DFT results

## Ga₂AlAs₂P [No. 119], neutral Ga vacancy (VGa), 30-atom cell, chemical potentials of the pure elements
PBEsol results
remark: doubtful: it includes the strain energy of another functional's geometry
formation enthalpy: 4.10 eV

## spinel Sc₂ZnO₄
LDA results
mh* (harmonic average over directions): 0.940 m₀

## CrF₂(0 1 0) slab [No. 14], film 6.9 angstroms in thickness
PBEsol+U results
magnetic moment: 1.33 μ_B/atom

## ordered Hf₀.₅Zr₀.₅H₂ [No. 74], Ti substitutional on Zr (TiZr) (site 2 of 2), site fraction 1/4
MACE-MPA-0 (machine-learned potential) results
remark: doubtful: it relaxed to a cell whose proportions differ from the given one's by over 8%
substitution energy: 0.33 eV

## In₂GaAl₃Sb₅As [No. 8]
r2SCAN results
V/N: 30.1 Å³/atom

## TiSeS [No. 164]
WC results
DOS near EF (about ±0.4 eV): 0.303 states/eV per atom

## LaYAl₂O₆ [No. 121]
PBEsol results
a: 5.262 Å
lattice parameter c: 7.546 Å
density: 6.004 g/cc
mean nearest-neighbour distance: 1.995 Å
mean interatomic distance between aluminum and its 6 nearest neighbouring atoms: 1.896 Å

## ZrSe₃ [No. 11], 2D sheet, 1-layer slab
LDA results
ionization energy: 5.54 eV

## Li2MnO2 [P-3m1], (0001) surface, 5.2 Å film
PBEsol results
surface energy γ: 0.48 J m-2

## MgIr₂Si [No. 225], neutral Mg-on-Si antisite (MgSi), periodic cell with 32 atoms
r2SCAN results
DOS near EF (about ±0.4 eV): 0.127 states/eV per atom

## ordered MoSe₀.₇₅Te₁.₂₅ [No. 6], Ta substitutional on Mo (TaMo) (site 3 of 4), site fraction 1/8
rVV10 results
DOS near EF (about ±0.4 eV): 0.405 states/eV per atom

## TiMo(0 1 0) slab [No. 65], film 21.0 angstroms in thickness
PET-OMat-S (machine-learned potential) results
surface energy γ: 1.95 J m-2

## MgZn₅O₆ [No. 156], neutral Zn vacancy (VZn) (site 2 of 5), periodic cell with 36 atoms
PBEsol results
remark: doubtful: the moment doesn't fit the electron count, so bands are partly filled on this k-mesh
total spin moment ms of the cell: 1.161 Bohr magnetons
maximum site-projected spin moment: 0.232 Bohr magnetons

## tetragonal gamma-LiAlO₂(0 0 1) slab, film 7.8 angstroms in thickness
PBE results
ionization energy: 6.38 eV

## Co₃Ge₂(112̄0) slab [No. 187], film 3.9 angstroms in thickness
PET-OMat-S (machine-learned potential) results
surface energy γ: 1.27 J m-2

## Si2GeSn [R3m], (11-20) surface, 10.2 Å film, hydrogen-capped
PBEsol results
calculated band gap: 0.85 eV